Calculated properties

interstitial C impurity at an asymmetric Σ27 grain boundary in fcc Cu, (1 -4 1)/(-11 -4 5), misorientation 35.4°, ML-potential energy ranking 10 of 65 (1 = lowest energy), solute loading 1.23 atoms per nm² by RPBE (remark: not checked against measurements) => segregation energy from its most stable site in bulk Cu (negative if bound) -0.58 eV